DFT results

gaseous LaH2(OH), name: dihydrido(hydroxo)lanthanum by ωB97X-D3(BJ) → distance from central La to ligand H 2.156 Å, interatomic distance d(La-O) 2.144 Å, H–La–H interatomic angle 114 deg, θ(H–La–O) 112 deg